Simulation summary

ZrC (space group No. 225), Ru impurity, chemical potentials bounded by the elemental phases or spontaneous vacancy formation, competing compounds not considered | optB86b-vdW on r2SCAN geometries (remark: the same calculation in r2SCAN missed its lab check) | equilibrium E$_{a}$ for C-vacancy-assisted diffusion from the ground-state site, Zr-rich 3.45 eV | equilibrium activation energy for diffusion by the C vacancy mechanism, relative to its most stable site (C-rich limit) 7.01 eV